Computed values

Compound  Symmetry  System  Functional  Remark  Result
rutile TiO₂  P4₂/mnm  technetium atom occupying a titanium lattice site, net magnetization 2 μB (q = -1), 3 μB (q = -2)  DFT-HSE06  depends on the cell's size; such values missed their lab check  relaxation energy (charge -1, from the geometry of charge -2) 0.90 eV; Huang Rhys factor (charge -1, from the geometry of charge -2) 23; effective phonon energy (charge -1, along the -1/-2 configuration coordinate) 31 meV; effective phonon energy (charge -2, along the -1/-2 configuration coordinate) 28 meV
wurtzite GaN  P63mc  Al on Ga's site next to Fe on Ga's site, net spin 5 μB at charge 0 and 4 μB at charge -1  DFT-r2SCAN  one charge would lose its carrier to a band; such values missed their lab check  relaxation energy (charge 0, from the geometry of charge -1) 0.47 eV; Huang Rhys factor (charge 0, from the geometry of charge -1) 6.9; effective phonon energy (charge 0, along the 0/-1 configuration coordinate) 62 meV; relaxation energy (charge -1, from the geometry of charge 0) 0.44 eV; Huang Rhys factor (charge -1, from the geometry of charge 0) 6.7; effective phonon energy (charge -1, along the 0/-1 configuration coordinate) 58 meV
ZB GaAs  -  pair made of a hydrogen interstitial and a magnesium atom occupying a gallium lattice site, spin-polarized, total moment 1 μB at charge state -1 and 0 μB at charge state -2, not the lowest-energy structure but a metastable one at charge state -1  DFT-HSE06  one charge is never the lowest (negative U); the pair isn't bound at some charges; depends on the cell's size; from an extrapolated curve; such values missed their lab check  relaxation energy (charge -1, from the geometry of charge -2) 0.08 eV; Huang Rhys factor (charge -1, from the geometry of charge -2) 7.2
α-Al2O3  R-3c  F on O's site next to a vacancy of O, net spin 0 μB at charge +3 and 1 μB at charge +2, in a metastable form at charge +2  DFT-HSE06  the pair isn't bound at some charges; such values missed their lab check  relaxation energy (charge +3, from the geometry of charge +2) 1.74 eV; Huang Rhys factor (charge +3, from the geometry of charge +2) 30; effective phonon energy (charge +3, along the +3/+2 configuration coordinate) 51 meV; relaxation energy (charge +2, from the geometry of charge +3) 1.69 eV; Huang Rhys factor (charge +2, from the geometry of charge +3) 29; effective phonon energy (charge +2, along the +3/+2 configuration coordinate) 50 meV
4H-SiC  P6₃mc  pair made of a vacant silicon site and a magnesium atom occupying a silicon lattice site, Si(k) and Si(k) sites, total magnetization 1 μ_B (q = +1) and 0 μ_B (q = 0)  DFT-r2SCAN  the spin is unsure; may be a broken-symmetry spin state; the same atoms are lower as another defect; such values missed their lab check  relaxation energy (charge +1, from the geometry of charge 0) 0.21 eV; Huang Rhys factor (charge +1, from the geometry of charge 0) 3.4; effective phonon energy (charge +1, along the +1/0 configuration coordinate) 47 meV; relaxation energy (charge 0, from the geometry of charge +1) 0.30 eV; Huang Rhys factor (charge 0, from the geometry of charge +1) 4.4; effective phonon energy (charge 0, along the +1/0 configuration coordinate) 57 meV
m-HfO₂  -  pair made of the oxygen self-interstitial and a hydrogen interstitial, spin-polarized, total moment 1 μB at charge state +2 and 0 μB at charge state +1, not the lowest-energy structure but a metastable one at charge state +1  DFT-r2SCAN  the pair isn't bound at some charges; one charge is only metastable; from an extrapolated curve; such values missed their lab check  relaxation energy (charge +2, from the geometry of charge +1) 1.09 eV
diamond cubic Si  -  pair made of a substitutional tellurium impurity and a substitutional bismuth impurity, net magnetization 0 μB (q = +3), 1 μB (q = +2)  DD-r2SCAN  one charge is never the lowest (negative U); the pair isn't bound at some charges; such values missed their lab check  relaxation energy (charge +3, from the geometry of charge +2) 0.21 eV; Huang Rhys factor (charge +3, from the geometry of charge +2) 17; effective phonon energy (charge +3, along the +3/+2 configuration coordinate) 12 meV; relaxation energy (charge +2, from the geometry of charge +3) 0.12 eV; Huang Rhys factor (charge +2, from the geometry of charge +3) 14; effective phonon energy (charge +2, along the +3/+2 configuration coordinate) 9 meV
wurtzite AlN  -  pair made of a vacant aluminum site and a scandium atom occupying an aluminum lattice site, spin-polarized, total moment 1 μB at charge state -2 and 0 μB at charge state -3, not the lowest-energy structure but a metastable one at charge state -2  HISS  such values missed their lab check  relaxation energy (charge -2, from the geometry of charge -3) 0.91 eV; Huang Rhys factor (charge -2, from the geometry of charge -3) 16; effective phonon energy (charge -2, along the -2/-3 configuration coordinate) 49 meV; relaxation energy (charge -3, from the geometry of charge -2) 0.94 eV; Huang Rhys factor (charge -3, from the geometry of charge -2) 16; effective phonon energy (charge -3, along the -2/-3 configuration coordinate) 52 meV
alpha-quartz SiO₂  -  pair made of a vacant oxygen site and a zirconium atom occupying a silicon lattice site, net magnetization 1 μB (q = +1), 0 μB (q = 0)  DFT-HSE06  one charge is never the lowest (negative U); such values missed their lab check  relaxation energy (charge +1, from the geometry of charge 0) 1.42 eV; Huang Rhys factor (charge +1, from the geometry of charge 0) 32; effective phonon energy (charge +1, along the +1/0 configuration coordinate) 37 meV; relaxation energy (charge 0, from the geometry of charge +1) 1.57 eV; Huang Rhys factor (charge 0, from the geometry of charge +1) 30; effective phonon energy (charge 0, along the +1/0 configuration coordinate) 46 meV
monoclinic InGaZnO₄  P2/m  pair made of a vacant zinc site and a magnesium atom occupying a zinc lattice site, ordered cation arrangement, net magnetization 1 μB (q = +1), 0 μB (q = 0)  DFT-r2SCAN  one charge is never the lowest (negative U); the spin is unsure; from an extrapolated curve; such values missed their lab check  relaxation energy (charge +1, from the geometry of charge 0) 0.95 eV; Huang Rhys factor (charge +1, from the geometry of charge 0) 32
β-Si₃N₄  -  pair made of a titanium atom occupying a silicon lattice site and a carbon atom occupying a silicon lattice site, spin-polarized, total moment 1 μB at charge state +1 and 0 μB at charge state 0, not the lowest-energy structure but a metastable one at charge state +1  DFT-HSE06  from an extrapolated curve; such values missed their lab check  relaxation energy (charge +1, from the geometry of charge 0) 0.67 eV; Huang Rhys factor (charge +1, from the geometry of charge 0) 10
diamond (C)  -  pair made of a hydrogen interstitial and a substitutional silicon impurity, spin-polarized, total moment 0 μB at charge state +1 and 1 μB at charge state 0, not the lowest-energy structure but a metastable one at charge state +1  DFT-HSE06  the pair isn't bound at some charges; such values missed their lab check  relaxation energy (charge +1, from the geometry of charge 0) 0.71 eV; relaxation energy (charge 0, from the geometry of charge +1) 2.08 eV
wurtzite ZnO  -  pair made of a vacant zinc site and a copper atom occupying a zinc lattice site, net magnetization 4 μB (q = +1), 3 μB (q = 0)  DFT-r2SCAN  the spin is unsure; one charge would lose its carrier to a band; such values missed their lab check  relaxation energy (charge +1, from the geometry of charge 0) 0.23 eV; Huang Rhys factor (charge +1, from the geometry of charge 0) 4.0; effective phonon energy (charge +1, along the +1/0 configuration coordinate) 21 meV; relaxation energy (charge 0, from the geometry of charge +1) 0.23 eV; Huang Rhys factor (charge 0, from the geometry of charge +1) 4.1; effective phonon energy (charge 0, along the +1/0 configuration coordinate) 23 meV
α-quartz GeO2  P3121  F on O's site, net spin 1 μB at charge 0 and 0 μB at charge -1, in a metastable form at charge 0  DFT-HSE06  one charge is never the lowest (negative U); it has rearranged away from the named sites; such values missed their lab check  relaxation energy (charge 0, from the geometry of charge -1) 2.31 eV; relaxation energy (charge -1, from the geometry of charge 0) 2.22 eV
β-Ga₂O₃  C2/m  pair made of a vacant gallium site and a nitrogen atom occupying an oxygen lattice site, mean bond lengths 1.84 Å to the 4 O neighbours of the Ga site and 1.87 Å to the 3 Ga neighbours of the O site, net magnetization 0 μB at charge -2 and 1 μB at charge -3  DFT-r2SCAN  one charge is never the lowest (negative U); a lower electronic state was found; the pair isn't bound at some charges; such values missed their lab check  relaxation energy (charge -2, from the geometry of charge -3) 1.49 eV